{"compound": "gas-phase reaction Ru(C2H5)Cp(CO)2 + Si(OH)(NH2)3 → Ru(OSi(NH2)3)(C2H5)(CO)2 + CpH", "system": "second reactant: a molecular model of a silanol on nitride; surface modeled: silicon nitride", "method": "transition-state theory with Eckart tunneling on PW6B95-D3(BJ)//ωB97X-D3(BJ)", "remark": "not checked against measurements; another of the model's groups binds in the highest saddle, which may lie too low; part of the path wasn't followed, so the barrier may be higher", "log10 of the rate constant in cm³ molecule⁻¹ s⁻¹ (100 °C, high-pressure limit)": -28.7, "log10 of the rate constant in cm³ molecule⁻¹ s⁻¹ (200 °C, high-pressure limit)": -26.3, "log10 of the rate constant in cm³ molecule⁻¹ s⁻¹ (300 °C, high-pressure limit)": -24.8, "log10 of the rate constant in cm³ molecule⁻¹ s⁻¹ (400 °C, high-pressure limit)": -23.6}
{"compound": "gas-phase reaction SiCl3(CH2CH2CH3) + HOSiH2OSiH2OH → SiCl2(CH2CH2CH3)(OSiH2OSiH2OH) + HCl", "system": "second reactant: a molecular model of a pair of neighbouring silanols; surface modeled: silica", "method": "transition-state theory with Eckart tunneling on PW6B95-D3(BJ)//ωB97X-D3(BJ)", "remark": "not checked against measurements; a proton relay through the neighboring OH wasn't searched, and can be far lower; part of the path wasn't followed, so the barrier may be higher", "log10 of the rate constant in cm³ molecule⁻¹ s⁻¹ (100 °C, high-pressure limit)": -24.2, "log10 of the rate constant in cm³ molecule⁻¹ s⁻¹ (200 °C, high-pressure limit)": -22.6, "log10 of the rate constant in cm³ molecule⁻¹ s⁻¹ (300 °C, high-pressure limit)": -21.6, "log10 of the rate constant in cm³ molecule⁻¹ s⁻¹ (400 °C, high-pressure limit)": -20.8}
{"compound": "WF5 + SiH3F abstraction channel of the gas-phase WF6 + SiH3 reaction", "method": "transition-state theory with Eckart tunneling on PBE0-D3(BJ)//ωB97X-D3(BJ)", "remark": "not checked against measurements; strong spin-orbit coupling is left out", "log10 of the rate constant in cm³ molecule⁻¹ s⁻¹ (100 °C, high-pressure limit)": -15.8, "log10 of the rate constant in cm³ molecule⁻¹ s⁻¹ (200 °C, high-pressure limit)": -15.1, "log10 of the rate constant in cm³ molecule⁻¹ s⁻¹ (300 °C, high-pressure limit)": -14.6, "log10 of the rate constant in cm³ molecule⁻¹ s⁻¹ (400 °C, high-pressure limit)": -14.3}
{"compound": "gas-phase silylation reaction InCl3 + SiH2Cl2 → In(SiHCl2)Cl2 + HCl", "method": "transition-state theory with Eckart tunneling on PW6B95-D3(BJ)//ωB97X-D3(BJ)", "remark": "not checked against measurements", "log10 of the rate constant in cm³ molecule⁻¹ s⁻¹ (100 °C, high-pressure limit)": -34.5, "log10 of the rate constant in cm³ molecule⁻¹ s⁻¹ (200 °C, high-pressure limit)": -30.3, "log10 of the rate constant in cm³ molecule⁻¹ s⁻¹ (300 °C, high-pressure limit)": -27.5, "log10 of the rate constant in cm³ molecule⁻¹ s⁻¹ (400 °C, high-pressure limit)": -25.5}
{"compound": "gas-phase formation of MoOCl2I and HCl from MoOCl3 and HI by protonolysis", "method": "transition-state theory with Eckart tunneling on ωB97M-V//ωB97X-D3(BJ)", "remark": "this method missed its lab check on rates", "log10 of the rate constant in cm³ molecule⁻¹ s⁻¹ (100 °C, high-pressure limit)": -14.2, "log10 of the rate constant in cm³ molecule⁻¹ s⁻¹ (200 °C, high-pressure limit)": -14.1, "log10 of the rate constant in cm³ molecule⁻¹ s⁻¹ (300 °C, high-pressure limit)": -14.0, "log10 of the rate constant in cm³ molecule⁻¹ s⁻¹ (400 °C, high-pressure limit)": -13.8}
{"compound": "gas-phase reaction WCl5 + Si(OOH)(OSiH3)3 → W(OOSi(OSiH3)3)Cl4 + HCl", "system": "second reactant: a molecular model of a hydroperoxide; surface modeled: silica", "method": "transition-state theory with Eckart tunneling on PW6B95-D3(BJ)//ωB97X-D3(BJ)", "remark": "not checked against measurements; strong spin-orbit coupling is left out", "log10 of the rate constant in cm³ molecule⁻¹ s⁻¹ (100 °C, high-pressure limit)": -17.2, "log10 of the rate constant in cm³ molecule⁻¹ s⁻¹ (200 °C, high-pressure limit)": -17.0, "log10 of the rate constant in cm³ molecule⁻¹ s⁻¹ (300 °C, high-pressure limit)": -16.9, "log10 of the rate constant in cm³ molecule⁻¹ s⁻¹ (400 °C, high-pressure limit)": -16.8}
{"compound": "protonolysis reaction NbCl5 + HN(CH3)2 → Nb(N(CH3)2)Cl4 + HCl in the gas phase", "method": "transition-state theory with Eckart tunneling on CCSD(T)//ωB97X-D3(BJ)", "remark": "the same calculation in ωB97M-V missed its lab check on rates; its basis overbinds saddles with such heavy atoms, so the barrier is probably too low", "log10 of the rate constant in cm³ molecule⁻¹ s⁻¹ (100 °C, high-pressure limit)": -18.6, "log10 of the rate constant in cm³ molecule⁻¹ s⁻¹ (200 °C, high-pressure limit)": -17.7, "log10 of the rate constant in cm³ molecule⁻¹ s⁻¹ (300 °C, high-pressure limit)": -17.0, "log10 of the rate constant in cm³ molecule⁻¹ s⁻¹ (400 °C, high-pressure limit)": -16.5}
{"compound": "oxidative addition Pt(CH3)2(g) + SiH2Cl2(g) → Pt(SiH2Cl)(CH3)2Cl(g)", "method": "transition-state theory with Eckart tunneling on ωB97M-V//ωB97X-D3(BJ)", "remark": "this method missed its lab check on rates; overstated, as the saddle lies below the reactants; may be far slower at low pressure", "log10 of the rate constant in cm³ molecule⁻¹ s⁻¹ (100 °C, high-pressure limit)": -9.6, "log10 of the rate constant in cm³ molecule⁻¹ s⁻¹ (200 °C, high-pressure limit)": -10.0, "log10 of the rate constant in cm³ molecule⁻¹ s⁻¹ (300 °C, high-pressure limit)": -10.7, "log10 of the rate constant in cm³ molecule⁻¹ s⁻¹ (400 °C, high-pressure limit)": -11.2}
{"compound": "gas-phase oxidative addition Mo(CH2CHCH2)Cp(CO) + SiH2Cl2 → Mo(CH2CHCH2)(SiH2Cl)CpCl(CO)", "method": "transition-state theory with Eckart tunneling on PW6B95-D3(BJ)//ωB97X-D3(BJ)", "remark": "the same calculation in ωB97M-V missed its lab check on rates; part of the path wasn't followed, so the barrier may be higher; overstated, as the saddle lies below the reactants; may be far slower at low pressure", "log10 of the rate constant in cm³ molecule⁻¹ s⁻¹ (100 °C, high-pressure limit)": -11.8, "log10 of the rate constant in cm³ molecule⁻¹ s⁻¹ (200 °C, high-pressure limit)": -12.7, "log10 of the rate constant in cm³ molecule⁻¹ s⁻¹ (300 °C, high-pressure limit)": -13.3, "log10 of the rate constant in cm³ molecule⁻¹ s⁻¹ (400 °C, high-pressure limit)": -13.7}
{"compound": "the gas-phase reaction Ru(EtCp)2 + Si(OH)(NH2)3 → Ru(OSi(NH2)3)(EtCp) + EtCpH", "system": "second reactant: a molecular model of a silanol on nitride; surface modeled: silicon nitride; EtCpH: 1-ethylcyclopentadiene", "method": "transition-state theory with Eckart tunneling on r²SCAN-D4//ωB97X-D3(BJ)", "remark": "not checked against measurements; another of the model's groups binds in the highest saddle, which may lie too low; part of the path wasn't followed, so the barrier may be higher", "log10 of the rate constant in cm³ molecule⁻¹ s⁻¹ (100 °C, high-pressure limit)": -36.8, "log10 of the rate constant in cm³ molecule⁻¹ s⁻¹ (200 °C, high-pressure limit)": -32.5, "log10 of the rate constant in cm³ molecule⁻¹ s⁻¹ (300 °C, high-pressure limit)": -29.7, "log10 of the rate constant in cm³ molecule⁻¹ s⁻¹ (400 °C, high-pressure limit)": -27.7}
{"compound": "gas-phase silylation Ni(acac)2 + Si2H6 → Ni(SiH3)(acac) + SiH3OC(CH3)(CHC(CH3)(O))", "system": "acac: acetylacetonate", "method": "transition-state theory with Eckart tunneling on PBE0-D3(BJ)//ωB97X-D3(BJ)", "remark": "not checked against measurements; a ground state's spin is unsure", "log10 of the rate constant in cm³ molecule⁻¹ s⁻¹ (100 °C, high-pressure limit)": -28.7, "log10 of the rate constant in cm³ molecule⁻¹ s⁻¹ (200 °C, high-pressure limit)": -26.0, "log10 of the rate constant in cm³ molecule⁻¹ s⁻¹ (300 °C, high-pressure limit)": -24.1, "log10 of the rate constant in cm³ molecule⁻¹ s⁻¹ (400 °C, high-pressure limit)": -22.8}
{"compound": "gas-phase abstraction Ir(EtCp)(cod) + CH3 → Ir(cyclo[C(CH2CH2)CHCHCHCH])(cod) + CH4", "system": "cod: 1,5-cyclooctadiene", "method": "transition-state theory with Eckart tunneling on ωB97M-V//ωB97X-D3(BJ)", "remark": "not checked against measurements", "log10 of the rate constant in cm³ molecule⁻¹ s⁻¹ (100 °C, high-pressure limit)": -20.3, "log10 of the rate constant in cm³ molecule⁻¹ s⁻¹ (200 °C, high-pressure limit)": -19.1, "log10 of the rate constant in cm³ molecule⁻¹ s⁻¹ (300 °C, high-pressure limit)": -18.1, "log10 of the rate constant in cm³ molecule⁻¹ s⁻¹ (400 °C, high-pressure limit)": -17.4}
{"compound": "bimolecular gas-phase addition step BH3 + WO2Cl2 → WH(O)(BH2O)Cl2", "method": "transition-state theory with Eckart tunneling on ωB97M-V//ωB97X-D3(BJ)", "remark": "not checked against measurements; in ωB97M-V at 300 °C it's limited by collisions, so only an upper bound; overstated, as the saddle lies below the reactants; may be far slower at low pressure", "log10 of the rate constant in cm³ molecule⁻¹ s⁻¹ (100 °C, high-pressure limit)": -9.2, "log10 of the rate constant in cm³ molecule⁻¹ s⁻¹ (200 °C, high-pressure limit)": -9.2, "log10 of the rate constant in cm³ molecule⁻¹ s⁻¹ (300 °C, high-pressure limit)": -9.1, "log10 of the rate constant in cm³ molecule⁻¹ s⁻¹ (400 °C, high-pressure limit)": -9.1}
{"compound": "the gas-phase silylation Al(CH3)3 + SiH2Cl2 → Al(SiHCl2)(CH3)2 + CH4", "method": "transition-state theory with Eckart tunneling on PW6B95-D3(BJ)//ωB97X-D3(BJ)", "remark": "not checked against measurements", "log10 of the rate constant in cm³ molecule⁻¹ s⁻¹ (100 °C, high-pressure limit)": -30.1, "log10 of the rate constant in cm³ molecule⁻¹ s⁻¹ (200 °C, high-pressure limit)": -26.9, "log10 of the rate constant in cm³ molecule⁻¹ s⁻¹ (300 °C, high-pressure limit)": -24.7, "log10 of the rate constant in cm³ molecule⁻¹ s⁻¹ (400 °C, high-pressure limit)": -23.1}
{"compound": "gas-phase silylation Ru(EtCp)2 + SiH4 → Ru(EtCp)(SiH3) + EtCpH", "system": "EtCpH: 1-ethylcyclopentadiene", "method": "transition-state theory with Eckart tunneling on ωB97M-V//ωB97X-D3(BJ)", "remark": "not checked against measurements; in ωB97M-V at 300 °C it's limited by the products' separation, so only an upper bound", "log10 of the rate constant in cm³ molecule⁻¹ s⁻¹ (100 °C, high-pressure limit)": -48.1, "log10 of the rate constant in cm³ molecule⁻¹ s⁻¹ (200 °C, high-pressure limit)": -39.1, "log10 of the rate constant in cm³ molecule⁻¹ s⁻¹ (300 °C, high-pressure limit)": -33.2, "log10 of the rate constant in cm³ molecule⁻¹ s⁻¹ (400 °C, high-pressure limit)": -29.1}
{"compound": "gas-phase reaction HfCpCl3 + C6H5OH → Hf(OC6H5)CpCl2 + HCl", "system": "second reactant: a molecular model of a phenolic hydroxyl; surface modeled: an oxidised carbon mask, or a resist", "method": "transition-state theory with Eckart tunneling on PW6B95-D3(BJ)//ωB97X-D3(BJ)", "remark": "not checked against measurements", "log10 of the rate constant in cm³ molecule⁻¹ s⁻¹ (100 °C, high-pressure limit)": -19.7, "log10 of the rate constant in cm³ molecule⁻¹ s⁻¹ (200 °C, high-pressure limit)": -19.0, "log10 of the rate constant in cm³ molecule⁻¹ s⁻¹ (300 °C, high-pressure limit)": -18.6, "log10 of the rate constant in cm³ molecule⁻¹ s⁻¹ (400 °C, high-pressure limit)": -18.3}
{"compound": "gas-phase reaction CH3CH2SH + Si(OCH3)(OSiH3)3 → CH3OH + Si(OSiH3)3(SCH2CH3)", "system": "second reactant: a molecular model of a methoxy group; surface modeled: silica", "method": "transition-state theory with Eckart tunneling on PBE0-D3(BJ)//ωB97X-D3(BJ)", "remark": "not checked against measurements", "log10 of the rate constant in cm³ molecule⁻¹ s⁻¹ (100 °C, high-pressure limit)": -32.6, "log10 of the rate constant in cm³ molecule⁻¹ s⁻¹ (200 °C, high-pressure limit)": -29.3, "log10 of the rate constant in cm³ molecule⁻¹ s⁻¹ (300 °C, high-pressure limit)": -27.1, "log10 of the rate constant in cm³ molecule⁻¹ s⁻¹ (400 °C, high-pressure limit)": -25.5}
{"compound": "the gas-phase silylation Ga(CH3)3 + SiH4 → Ga(SiH3)(CH3)2 + CH4", "method": "transition-state theory with Eckart tunneling on PW6B95-D3(BJ)//ωB97X-D3(BJ)", "remark": "not checked against measurements", "log10 of the rate constant in cm³ molecule⁻¹ s⁻¹ (100 °C, high-pressure limit)": -32.0, "log10 of the rate constant in cm³ molecule⁻¹ s⁻¹ (200 °C, high-pressure limit)": -28.0, "log10 of the rate constant in cm³ molecule⁻¹ s⁻¹ (300 °C, high-pressure limit)": -25.3, "log10 of the rate constant in cm³ molecule⁻¹ s⁻¹ (400 °C, high-pressure limit)": -23.4}
{"compound": "the gas-phase abstraction Ru(C6H6)(chd) + Cl → Ru(cyclo[CH2CHCHCHCHCH])(C6H6) + HCl", "system": "chd: 1,3-cyclohexadiene", "method": "transition-state theory with Eckart tunneling on PW6B95-D3(BJ)//ωB97X-D3(BJ)", "remark": "not checked against measurements; in ωB97M-V at 300 °C it's limited by collisions, so only an upper bound; overstated, as the saddle lies below the reactants", "log10 of the rate constant in cm³ molecule⁻¹ s⁻¹ (100 °C, high-pressure limit)": -9.4, "log10 of the rate constant in cm³ molecule⁻¹ s⁻¹ (200 °C, high-pressure limit)": -9.4, "log10 of the rate constant in cm³ molecule⁻¹ s⁻¹ (300 °C, high-pressure limit)": -9.3, "log10 of the rate constant in cm³ molecule⁻¹ s⁻¹ (400 °C, high-pressure limit)": -9.3}
{"compound": "gas-phase abstraction Ir(MeCp)(cod) + CH3 → Ir(cyclo[C(CH2)CHCHCHCH])(cod) + CH4", "system": "cod: 1,5-cyclooctadiene", "method": "transition-state theory with Eckart tunneling on r²SCAN-D4//ωB97X-D3(BJ)", "remark": "not checked against measurements", "log10 of the rate constant in cm³ molecule⁻¹ s⁻¹ (100 °C, high-pressure limit)": -16.9, "log10 of the rate constant in cm³ molecule⁻¹ s⁻¹ (200 °C, high-pressure limit)": -16.4, "log10 of the rate constant in cm³ molecule⁻¹ s⁻¹ (300 °C, high-pressure limit)": -16.0, "log10 of the rate constant in cm³ molecule⁻¹ s⁻¹ (400 °C, high-pressure limit)": -15.6}
{"compound": "the gas-phase silylation SiBr4 + SiH4 → SiH3SiBr3 + HBr", "method": "transition-state theory with Eckart tunneling on PW6B95-D3(BJ)//ωB97X-D3(BJ)", "remark": "not checked against measurements", "log10 of the rate constant in cm³ molecule⁻¹ s⁻¹ (100 °C, high-pressure limit)": -45.6, "log10 of the rate constant in cm³ molecule⁻¹ s⁻¹ (200 °C, high-pressure limit)": -38.6, "log10 of the rate constant in cm³ molecule⁻¹ s⁻¹ (300 °C, high-pressure limit)": -33.9, "log10 of the rate constant in cm³ molecule⁻¹ s⁻¹ (400 °C, high-pressure limit)": -30.7}
{"compound": "gas-phase formation of MoO2(OOH)Br and HBr from MoO2Br2 and H2O2 by protonolysis", "method": "transition-state theory with Eckart tunneling on r²SCAN-D4//ωB97X-D3(BJ)", "remark": "the same calculation in ωB97M-V missed its lab check on rates", "log10 of the rate constant in cm³ molecule⁻¹ s⁻¹ (100 °C, high-pressure limit)": -18.2, "log10 of the rate constant in cm³ molecule⁻¹ s⁻¹ (200 °C, high-pressure limit)": -17.5, "log10 of the rate constant in cm³ molecule⁻¹ s⁻¹ (300 °C, high-pressure limit)": -17.0, "log10 of the rate constant in cm³ molecule⁻¹ s⁻¹ (400 °C, high-pressure limit)": -16.6}
{"compound": "the gas-phase protolysis Ru(EtCp)(dmpd) + CH3OH → Ru(CH3O)(EtCp) + Hdmpd", "system": "Hdmpd: 2,4-dimethyl-1,3-pentadiene, dmpd: 2,4-dimethylpentadienyl", "method": "transition-state theory with Eckart tunneling on ωB97M-V//ωB97X-D3(BJ)", "remark": "this method missed its lab check on rates", "log10 of the rate constant in cm³ molecule⁻¹ s⁻¹ (100 °C, high-pressure limit)": -30.3, "log10 of the rate constant in cm³ molecule⁻¹ s⁻¹ (200 °C, high-pressure limit)": -25.3, "log10 of the rate constant in cm³ molecule⁻¹ s⁻¹ (300 °C, high-pressure limit)": -23.0, "log10 of the rate constant in cm³ molecule⁻¹ s⁻¹ (400 °C, high-pressure limit)": -21.7}
{"compound": "RuCl3 + SiH3Cl abstraction channel of the gas-phase RuCl4 + SiH3 reaction", "method": "transition-state theory with Eckart tunneling on PBE0-D3(BJ)//ωB97X-D3(BJ)", "remark": "not checked against measurements; in ωB97M-V at 300 °C it's limited by collisions, so only an upper bound; a ground state's spin is unsure; needs a change of spin, so may be far slower; overstated, as the saddle lies below the reactants", "log10 of the rate constant in cm³ molecule⁻¹ s⁻¹ (100 °C, quartet path, high-pressure limit)": -9.4, "log10 of the rate constant in cm³ molecule⁻¹ s⁻¹ (200 °C, quartet path, high-pressure limit)": -9.3, "log10 of the rate constant in cm³ molecule⁻¹ s⁻¹ (300 °C, quartet path, high-pressure limit)": -9.3, "log10 of the rate constant in cm³ molecule⁻¹ s⁻¹ (400 °C, quartet path, high-pressure limit)": -9.2}
{"compound": "MoCl3 + CH3Cl abstraction channel of the gas-phase MoCl4 + CH3 reaction", "method": "transition-state theory with Eckart tunneling on r²SCAN-D4//ωB97X-D3(BJ)", "remark": "not checked against measurements", "log10 of the rate constant in cm³ molecule⁻¹ s⁻¹ (100 °C, high-pressure limit)": -15.6, "log10 of the rate constant in cm³ molecule⁻¹ s⁻¹ (200 °C, high-pressure limit)": -14.9, "log10 of the rate constant in cm³ molecule⁻¹ s⁻¹ (300 °C, high-pressure limit)": -14.5, "log10 of the rate constant in cm³ molecule⁻¹ s⁻¹ (400 °C, high-pressure limit)": -14.1}
{"compound": "oxidative addition CuI(g) + NH3(g) → CuH(NH2)I(g)", "method": "transition-state theory with Eckart tunneling on r²SCAN-D4//ωB97X-D3(BJ)", "remark": "the same calculation in ωB97M-V missed its lab check on rates; needs a change of spin, so may be far slower; may be far slower at low pressure; the pair may be trapped as a complex; a path in another spin may be far faster", "log10 of the rate constant in cm³ molecule⁻¹ s⁻¹ (100 °C, triplet path, high-pressure limit)": -39.6, "log10 of the rate constant in cm³ molecule⁻¹ s⁻¹ (200 °C, triplet path, high-pressure limit)": -33.9, "log10 of the rate constant in cm³ molecule⁻¹ s⁻¹ (300 °C, triplet path, high-pressure limit)": -30.0, "log10 of the rate constant in cm³ molecule⁻¹ s⁻¹ (400 °C, triplet path, high-pressure limit)": -27.2}
{"compound": "insertion SiH(CH3)3(g) + SiH2(g) → CH3SiH2SiH(CH3)CH3(g)", "method": "transition-state theory with Eckart tunneling on ωB97M-V//ωB97X-D3(BJ)", "remark": "this method missed its lab check on rates; may be far slower at low pressure", "log10 of the rate constant in cm³ molecule⁻¹ s⁻¹ (100 °C, high-pressure limit)": -20.7, "log10 of the rate constant in cm³ molecule⁻¹ s⁻¹ (200 °C, high-pressure limit)": -19.3, "log10 of the rate constant in cm³ molecule⁻¹ s⁻¹ (300 °C, high-pressure limit)": -18.3, "log10 of the rate constant in cm³ molecule⁻¹ s⁻¹ (400 °C, high-pressure limit)": -17.6}
{"compound": "gas-phase abstraction CuCl + H → Cu + HCl", "method": "transition-state theory with Eckart tunneling on CCSD(T)//ωB97X-D3(BJ)", "remark": "not checked against measurements; in ωB97M-V at 300 °C it's limited by collisions, so only an upper bound; a large T1 diagnostic; overstated, as the saddle lies below the reactants; its basis overbinds saddles with such heavy atoms, so the barrier is probably too low", "log10 of the rate constant in cm³ molecule⁻¹ s⁻¹ (100 °C, high-pressure limit)": -8.7, "log10 of the rate constant in cm³ molecule⁻¹ s⁻¹ (200 °C, high-pressure limit)": -8.6, "log10 of the rate constant in cm³ molecule⁻¹ s⁻¹ (300 °C, high-pressure limit)": -8.6, "log10 of the rate constant in cm³ molecule⁻¹ s⁻¹ (400 °C, high-pressure limit)": -8.6}
{"compound": "gas-phase formation of NbClI4 and HI from NbI5 and HCl by protonolysis", "method": "transition-state theory with Eckart tunneling on PW6B95-D3(BJ)//ωB97X-D3(BJ)", "remark": "the same calculation in ωB97M-V missed its lab check on rates", "log10 of the rate constant in cm³ molecule⁻¹ s⁻¹ (100 °C, high-pressure limit)": -15.8, "log10 of the rate constant in cm³ molecule⁻¹ s⁻¹ (200 °C, high-pressure limit)": -15.3, "log10 of the rate constant in cm³ molecule⁻¹ s⁻¹ (300 °C, high-pressure limit)": -14.9, "log10 of the rate constant in cm³ molecule⁻¹ s⁻¹ (400 °C, high-pressure limit)": -14.6}
{"compound": "homogeneous gas reaction in which WO2Cl2 and Zn(C2H5)2 swap ligands to yield WO2(C2H5)Cl and Zn(C2H5)Cl", "method": "transition-state theory with Eckart tunneling on PW6B95-D3(BJ)//ωB97X-D3(BJ)", "remark": "not checked against measurements; overstated, as the saddle lies below the reactants", "log10 of the rate constant in cm³ molecule⁻¹ s⁻¹ (100 °C, high-pressure limit)": -15.1, "log10 of the rate constant in cm³ molecule⁻¹ s⁻¹ (200 °C, high-pressure limit)": -15.2, "log10 of the rate constant in cm³ molecule⁻¹ s⁻¹ (300 °C, high-pressure limit)": -15.3, "log10 of the rate constant in cm³ molecule⁻¹ s⁻¹ (400 °C, high-pressure limit)": -15.4}
{"compound": "homogeneous gas reaction in which HfF4 and SiH2Cl2 swap ligands to yield HfClF3 and SiH2ClF", "method": "transition-state theory with Eckart tunneling on PBE0-D3(BJ)//ωB97X-D3(BJ)", "remark": "not checked against measurements", "log10 of the rate constant in cm³ molecule⁻¹ s⁻¹ (100 °C, high-pressure limit)": -18.8, "log10 of the rate constant in cm³ molecule⁻¹ s⁻¹ (200 °C, high-pressure limit)": -17.9, "log10 of the rate constant in cm³ molecule⁻¹ s⁻¹ (300 °C, high-pressure limit)": -17.2, "log10 of the rate constant in cm³ molecule⁻¹ s⁻¹ (400 °C, high-pressure limit)": -16.7}
{"compound": "bimolecular gas-phase addition step N2H4 + MoO2Br2 → MoO(NH2NH)(OH)Br2", "method": "transition-state theory with Eckart tunneling on CCSD(T)//ωB97X-D3(BJ)", "remark": "not checked against measurements; may be far slower at low pressure; its basis overbinds saddles with such heavy atoms, so the barrier is probably too low", "log10 of the rate constant in cm³ molecule⁻¹ s⁻¹ (100 °C, high-pressure limit)": -23.5, "log10 of the rate constant in cm³ molecule⁻¹ s⁻¹ (200 °C, high-pressure limit)": -21.8, "log10 of the rate constant in cm³ molecule⁻¹ s⁻¹ (300 °C, high-pressure limit)": -20.7, "log10 of the rate constant in cm³ molecule⁻¹ s⁻¹ (400 °C, high-pressure limit)": -19.8}